crystal & system & theory & remark & result \\
\hline
gas-phase ion-pair formation e⁻ + Te(NEt2)(OH) → Te(NEt2)⁺ + OH⁻ + e⁻ & - & PBE0-D3(BJ)//ωB97X-D3(BJ) & not checked against measurements; a ground state's spin is unsure & E_th (thermochemical, 0 K) 8.29 eV \\
Gd-substituted Pbca HfO2 (antipolar orthorhombic), Gd/(all cations) = 6.25%, compensating O vacancy site fraction = 1.56% & Hf30Gd2O63 SQS supercell, one configuration, matched to the polar phase's (111) plane at -3% biaxial strain, own lowest-energy orientation & HSE06 on r2SCAN+rVV10 geometries & not checked against measurements; 4f levels left out & HOMO energy relative to the polar Pca2_1 film, anion-aligned -0.17 eV; conduction band edge relative to that of the polar Pca21 film, with levels aligned at the anions 0.59 eV \\
reaction Rh(EtCp)(CO)2* → Rh(cyclo[C(CHCH3)CHCHCHCH])(CO)2* + H* on Rh(111) precovered with 7.6 CO per nm² & lateral cell area: 1.57 nm² & harmonic transition-state theory on rev-vdW-DF2 & this method missed its lab check on clean surfaces' barriers; may be too fast, as any rise to the separated fragments isn't counted & log10 of the forward rate constant in s⁻¹ at 200 °C 6.8; log10 of the forward rate constant in s⁻¹ at 300 °C 7.7; log10 of the forward rate constant in s⁻¹ at 400 °C 8.4 \\
a-In-Ga-O (cation ratio In:Ga = 1:5) & Ga atom (bonded to 4 O; 3.14 Å from the defect) at an O vacancy with one H 4.1 Å away (charge +1; as H on metal; the missing O was bonded to 3 Ga; the metals nearest to the vacant site are Ga at 2.2 Å, Ga at 2.6 Å, Ga at 2.9 Å, Ga at 3.1 Å and Ga at 3.1 Å) & HSE06 on r2SCAN geometries & such values missed their lab check; a learned potential made the glass & C_Q(⁷¹Ga) 19.5 MHz \\
a-In-Zn-O (cation ratio In:Zn = 1:5) & In atom (bonded to 5 O at 2.10 to 2.21 Å), no defects, quench #4 & r2SCAN with semicore states & such values missed their lab check, which had only other elements; a learned potential made the glass & C_Q (e²qQ/h) of ¹¹⁵In 298 MHz \\
extra Rh atom in OSG (SiCOH) in which one quarter of the bridges are CH2 & ensemble mean over amorphous models, lowest-energy site in each & HSE06 on r2SCAN geometries & not checked against measurements; the glass is a bond-switching model & (+/2+) defect level above the top of the valence band 0.50 eV; (0/+) defect level above the top of the valence band 2.62 eV; acceptor ionization energy (−/0) 4.16 eV \\
reaction Ru(acac)2(CO)2* → Ru(acac)2(CO)* + CO* on Ru(10-15) & acac: acetylacetonate & r2SCAN+rVV10//rev-vdW-DF2 & the same calculation in rev-vdW-DF2 missed its lab check; no saddle, as the path falls straight to the products; the top lies below the separated reactants or products & barrier along the proposed path, relative to the adsorbed reactant -0.02 eV; E_a,app along the proposed path (gas-phase reactant as reference) -4.30 eV \\
a Si dangling bond (backed by two Si and one Ge) near the interface of HfO2/SiO2 on Si0.75Ge0.25(001) strained to Si & 0.4 Å into the Si0.75Ge0.25 from interface 1, the upper (001) face of Si0.75Ge0.25 against SiO2, total charge 0, reaction: Si-H + HF → Si-F + H2 & HSE06 & one path at one site in one model; not checked against measurements & saddle-point energy measured from the neutral passivated site and a gas-phase HF molecule at infinite separation 1.49 eV; energy of the final configuration relative to an isolated uncharged passivated centre and one HF molecule in vacuum -1.03 eV; E(separated products) − E(separated reactants) -0.81 eV \\